First-principles data

| formula | space group | method | volume per atom [Å3/atom] |
|---|---|---|---|
| Cu1 Mo1 | Pmma, no. 51 | optB86b-vdW | 13.7 |